With DFT-PBEsol, we obtain for cubic RbNa₂Bi in Fm3̄m a volume of 31.6 Å³ per atom.
Calculations on orthorhombic LaZnGa in Imma with DFT-r2SCAN yield a density of 7.165 g/cm³, a mean distance to the nearest neighbour of 2.943 Å, a lattice constant a of 5.505 Å, a lattice constant b of 5.787 Å, a lattice constant c of 7.974 Å and a shortest distance from Ga to another atom of 2.821 Å.
With DFT-r2SCAN, we obtain for AuBSe2 in I-42d an energy of formation of 0.04 eV per atom.
Calculations on C2H6Hg in P21/c with HSE06+D3(BJ) yield a theoretical smallest direct gap of 5.272 eV.